With DFT (r2SCAN), we obtain for Ti5Ga3 (Cmmm) a bulk elastic modulus of 125 GPa.
With PET-OMAD-S (machine-learned potential), we obtain for ordered W0.5Mo0.5O3 (P4/nmm) a bulk elastic modulus of 141 GPa.
With MACE-MPA-0 (machine-learned potential), we obtain for CaLaSn4 (F-43m) a bulk elastic modulus of 45 GPa.
Calculations on Ca2MgAsN (P4/mmm) with DFT (PBEsol) yield a bulk elastic modulus of 72 GPa.
Calculations on 1T-HfSe2 (P-3m1) with rev-vdW-DF2 yield a bulk elastic modulus of 35 GPa.
Calculations on Be3Hg5S7Se (P3m1) with PET-OMat-S (machine-learned potential) yield a bulk elastic modulus of 55 GPa.
With PET-OMAD-S (machine-learned potential), we obtain for Li2HgSnSSe3 (Cm) a bulk elastic modulus of 34 GPa.
With SevenNet-l3i5 (machine-learned potential), we obtain for ordered Zn0.2Hg0.8Se0.4Te0.6 (I-4m2) (keeping the CdHg4Se2Te3 lattice) a bulk elastic modulus of 32 GPa.
With PET-OMat-S (machine-learned potential), we obtain for VRuPd2 (P4/mmm) (keeping the VRuCo2 lattice) a bulk elastic modulus of 519 GPa.
Calculations on Ca2Se3 (P-1) with hybrid DFT (HSE06) yield a bulk elastic modulus of 46 GPa.
Calculations on CuScTe2 (Pm) (on the lattice of CuAlTe2) with rev-vdW-DF2 yield a bulk elastic modulus of 36 GPa.
Calculations on AuNi2InSb (P3m1) with DFT (PBEsol) yield a bulk elastic modulus of 131 GPa.
With SevenNet-0 (machine-learned potential), we obtain for PbTiGe2O7 (C2) a bulk elastic modulus of 104 GPa.
Calculations on Al3BAs4 (Cm) with SevenNet-l3i5+D3(BJ) (machine-learned potential) yield a bulk elastic modulus of 69 GPa.
With DFT (PBEsol), we obtain for GaVO4 (Cmmm) a bulk elastic modulus of 201 GPa.
Calculations on P2Se3 (P-3m1) with vdW-DF3-opt2 yield a bulk elastic modulus of 42 GPa.